| Crystal | Space group | System | Theory | Remark | Result |
|---|---|---|---|---|---|
| γ-InSe | R3m, no. 160 | platinum in an interstitial position (Ptᵢ) | r²SCAN+rVV10 | - | minimum Pt–In interatomic distance in charge state 0 2.63 Å |
| bare ZrN(100) surface | - | ordered monolayer of the thiol C8H18S (R-SH → RS* + ½ H2, R = octyl) | rev-vdW-DF2 | not checked against measurements; a small difference, which magnifies errors | ΔE_rxn per additional molecule for a coverage change from 3.18 to 3.82 nm⁻² (exothermic if negative) -2.7 eV; ΔE_rxn per additional molecule for a coverage change from 3.82 to 4.77 nm⁻² (exothermic if negative) -2.3 eV |
| amorphous ternary oxide containing indium and gallium in a mole ratio of 2 to 1 | - | O atom (bonded to 3 In at 2.01 to 2.03 Å), defect-free, quenched sample 6 | r²SCAN with semicore states | such values missed their lab check; a learned potential made the glass | C_Q(¹⁷O) 5.31 MHz |
| S on As's site with added H near the interface of Al2O3 on As-terminated In0.5Ga0.5As(001) | - | 4.0 Å into the In0.5Ga0.5As from interface 1, the upper As-terminated (001) face of In0.5Ga0.5As against Al2O3 | DFT-HSE06 | one site in one model; its depth differs with its charge; this method missed its lab check | (+2/0) charge transition level above the VBM of In₀.₅Ga₀.₅As 0.17 eV |
| (0001) surface of α-Al₂O₃, hydroxylated with 15.3 bridging OH per nm² | - | reaction O-AlMeCl* + H2O2 → O-AlCl(OMe)* + H2O (oxidant's insertion; following O-H* + AlMe2Cl → O-AlMeCl* + CH4; the grafted Al is bonded to one O and two OH of the surface), 1.37 nm² cell | r²SCAN+rVV10 | - | length of the newly formed Al–O bond in the product 1.78 Å; length of the newly formed C–O bond in the product 1.41 Å |
| Zr-doped α-Ga₂O₃ (space group R-3c), 1.56% Zr on the Ga sublattice, 6.5×10²⁰ cm⁻³ | - | periodic array of neutral dopants, at the undoped r2SCAN lattice, site symmetry 3 | DFT-r2SCAN | not checked against measurements | ⟨d_NN⟩ around Zr 2.082 Å; length of the shortest bond to zirconium 2.003 Å; longest Zr nearest-neighbor bond length 2.160 Å; displacement Δr of Zr relative to the host lattice site 0.06 Å; average nearest-neighbor distance of the replaced atom in the undoped crystal 1.999 Å |
| amorphous In₂O₃ | - | O atom (of a hydroxyl; neighbours In at 2.34 Å (which has 6 O), In at 2.37 Å (6 O), In at 2.38 Å (5 O), In at 2.48 Å (6 O); H at 0.983 Å; 0.98 Å from the defect) at interstitial H (charge -1; as a hydroxyl; nearest metals In at 2.4 Å, In at 2.6 Å, In at 2.6 Å, In at 2.9 Å and In at 2.9 Å) | DFT-r2SCAN | not checked against measurements; a learned potential made the glass; it may ionize in a larger cell; metals trap two of the electrons, and in HSE06 such forms are almost never as stable as charge +1; includes a lasting rearrangement of the glass; without the cell's charged background, about 0.2 eV higher per unit of positive charge; with the core hole its sign may differ | initial-state chemical shift of the O 1s binding energy from its mean in the defect-free film 0.59 eV; initial-state contribution to the O 1s binding energy shift, referenced to the same atom with no defect present 0.52 eV |
| N on O's site near the interface of amorphous HfO2 on amorphous In3GaZn2O8 | - | 2.6 Å into the amorphous In3GaZn2O8 from interface 1 | HISS | one site in one model; the glass itself may hold the carrier; includes a wider rearrangement of the stack; its depth differs with its charge; the same calculation in HSE06 missed its lab check | defect level (+4/-1) above E_V of a-In₃GaZn₂O₈ 2.30 eV |